Computed values

Pt2AgZn (P4/mmm); PBE; elastic constant C13: 141.4 GPa; elastic constant C33: 188.2 GPa; elastic constant C44: 62.70 GPa; Poisson's ratio (Hill average): 0.360; longitudinal speed of sound in a polycrystal: 3.908 km/s; transverse speed of sound in a polycrystal: 1.825 km/s
ScH2F (P4/mmm); PW91; elastic constant C13: 8.58 GPa; elastic constant C33: 264.6 GPa; elastic constant C44: 13.88 GPa; Poisson's ratio (Hill average): 0.292; longitudinal speed of sound in a polycrystal: 7.245 km/s; transverse speed of sound in a polycrystal: 3.925 km/s
TiTaC2 (P4/mmm); r2SCAN; elastic constant C13: 138.9 GPa; elastic constant C33: 635.9 GPa; elastic constant C44: 202.7 GPa; Poisson's ratio (Hill average): 0.208; longitudinal speed of sound in a polycrystal: 7.800 km/s; transverse speed of sound in a polycrystal: 4.734 km/s
Zr$_{2}$CP (P4/mmm); LDA; elastic constant C13: 57.88 GPa; elastic constant C33: 460.6 GPa; elastic constant C44: 91.35 GPa; Poisson's ratio (Hill average): 0.226; longitudinal speed of sound in a polycrystal: 7.611 km/s; transverse speed of sound in a polycrystal: 4.531 km/s
InBPSb (R3m); PBE+D3(BJ); elastic constant C13: 35.24 GPa; elastic constant C33: 183.5 GPa; elastic constant C44: 36.83 GPa; Poisson's ratio (Hill average): 0.245; Vickers hardness (empirical estimate): 6.959 GPa; longitudinal speed of sound in a polycrystal: 5.092 km/s
Rb3Cl2I (P-6m2); LDA; elastic constant C13: 13.75 GPa; elastic constant C33: 37.08 GPa; elastic constant C44: 12.16 GPa
K2MnCoF6 (P4/mmm); PBEsol (remark: not the ground state); elastic constant C13: 47.69 GPa; elastic constant C33: 113.0 GPa; elastic constant C44: 26.05 GPa; largest spin moment on one atom: 3.985 μB
YGaO3 (P63/mmc); PBE; elastic constant C13: 133.8 GPa; elastic constant C33: 228.4 GPa; elastic constant C44: 101.0 GPa; Poisson's ratio (Hill average): 0.308; longitudinal speed of sound in a polycrystal: 6.855 km/s; transverse speed of sound in a polycrystal: 3.614 km/s
Hg$_{5}$MgSe$_{3}$Te$_{3}$ (P3m1); PBEsol (remark: doubtful); elastic constant C13: 29.95 GPa; elastic constant C33: 71.55 GPa; elastic constant C44: 10.82 GPa
WHfCAl (R3m); PBE; elastic constant C13: 105.4 GPa; elastic constant C33: 281.7 GPa; elastic constant C44: 41.69 GPa; Poisson's ratio (Hill average): 0.314; longitudinal speed of sound in a polycrystal: 4.843 km/s; transverse speed of sound in a polycrystal: 2.523 km/s
HfNbC2 (P4/mmm); PBE; elastic constant C13: 113.4 GPa; elastic constant C33: 588.6 GPa; elastic constant C44: 174.4 GPa; Poisson's ratio (Hill average): 0.207; longitudinal speed of sound in a polycrystal: 7.171 km/s; transverse speed of sound in a polycrystal: 4.357 km/s
Al2AsBi (P-4m2); r2SCAN; elastic constant C13: 41.81 GPa; elastic constant C33: 89.42 GPa; elastic constant C44: 42.43 GPa; Poisson's ratio (Hill average): 0.255; longitudinal speed of sound in a polycrystal: 4.471 km/s; transverse speed of sound in a polycrystal: 2.565 km/s